DFT results

Compound	Symmetry	System	Functional	Remark	Result
bare C54-phase TiSi2(001)	-	surface Ti atom (bonded to 8 Si, and to C of the adsorbate; level with the adsorbate-free surface's top heavy atom; one of 2 alike) beside intact adsorbed C2H4, coverage 0.64 per nm²	r2SCAN+rVV10	the thin slab distorts; the surface is metastable, as it has a lower form	Ti-Si bond length (min) 2.53 Å; longest Ti–Si bond length 3.05 Å; d(Ti–C_ads) 2.75 Å
α-GaN	-	germanium-for-nitrogen substitution (Ge_{N}), charge 0, spin 1/2, about C1 symmetry, nucleus: Ge with 4 Ga at 2.24 to 2.33 Å, part of the defect and with the most spin	PBEsol on HSE06 geometries	the isotropic part lacks core polarization	isotropic component of the germanium-73 hyperfine tensor 0.49 MHz; ⁷³Ge dipolar hyperfine constant T (A∥ = a_iso + 2T) -24.4 MHz
RuAl	Pm-3m	tungsten-for-aluminum substitution (W_{Al})	RPBE + defect scattering theory	not checked against measurements	specific residual resistivity (dilute limit) 4.44 μΩ cm per at.%
Ru atom inserted into amorphous Ta2O5	-	charge +1, mean over cells' lowest sites	r2SCAN	a learned potential made the glass	Bader partial charge of ruthenium 0.92 e; total spin magnetic moment 1 μ_B